r2SCAN meta-GGA predicts that the Σ21 (541)[-111] symmetric tilt grain boundary in bcc Ta has a minimum Ta-Ta distance of 2.61 Å.